We ran PET-OMat-S (machine-learned potential) on Al1 Nb1 Ni1 Ta1 in F-43m, no. 216 (in the TaMoNiAl lattice) and found that its Voigt–Reuss–Hill shear modulus is 29.98 GPa, its VRH Young's modulus is 85.39 GPa, its elastic constant C11 is 214.4 GPa, its elastic constant C12 is 174.2 GPa, its elastic constant C44 is 39.24 GPa and its ν_VRH is 0.424.
We ran PET-OMat-S (machine-learned potential) on YAg4Ga in Cmmm (remark: without LO-TO splitting) and found that its highest optical phonon frequency at Γ is 210 1/cm.
When Mo1 N5 Zr4 in R-3m, no. 166 is calculated with PET-OMat-S (machine-learned potential), the Voigt–Reuss–Hill shear modulus is 109.1 GPa, the VRH Young's modulus is 285.3 GPa, the elastic constant C11 is 366.6 GPa, the elastic constant C12 is 179.8 GPa, the elastic constant C13 is 187.3 GPa and the elastic constant C33 is 384.2 GPa.
We ran LDA (VWN) on Ga4 Sc1 Ta2 in I4/mmm, no. 139 and found that its density of states within about 0.2 eV of the Fermi energy is 0.405 states/eV per atom.
When α-SeO2 (under uniaxial strain of -1.2% in the [100] direction) is calculated with rev-vdW-DF2, the median photon energy of the optical transitions is 6.198 eV, the strain energy is 0.212 meV atom⁻¹ and the uniaxial tensile stress (negative in compression) is -0.234 GPa.
In experiments on ZnSe (F-43m), the formation enthalpy is -163 kJ/mol (298 K). When ZnSe in P63/mmc is calculated with RPA@r2SCAN, the formation energy from the elements is -0.6 eV atom⁻¹.
We ran r²SCAN on Sb1 V1 Zr2 in P4/mmm, no. 123 (in the Zr2NbSb lattice) and found that its density of states within about 0.2 eV of the Fermi energy is 0.749 states/eV per atom and its ⟨v_F⟩ is 3.228 10⁵ m/s.
When MgCoZn2O6 in R3 (at 5 GPa) is calculated with LDA, the total magnetic moment per atom is 0.3 Bohr magnetons per atom.
When Pb3 S4 Sn1 in Pmn2_1, no. 31 is calculated with PET-MAD-S 1.6 (machine-learned potential), the formation energy from the elements is -0.6 eV atom⁻¹.
When In2NAs in R3m is calculated with r²SCAN (remark: doubtful), the ⟨v_F⟩ is 3.851 10⁵ m/s.
When Al12 Hf3 Nb1 in Im-3m, no. 229 is calculated with HSE (remark: doubtful: it includes the strain energy of another functional's geometry), the formation energy from the elements is -0.4 eV atom⁻¹.
When Fe1 O3 Y1 in R-3c, no. 167 is calculated with SCAN+rVV10, the formation energy from the elements is -2.8 eV atom⁻¹.